{"formula": "Li3Mg2CdBi3", "sg": "Imm2", "case": "gap: HSE06, wavelength: 346, period: 100, width: 30, height: 150", "xc": "r²SCAN+rVV10 with the gap of HSE06, with independent particles", "film n at 346 nm": 3.97, "optical constant k of the film at 346 nm": 2.68}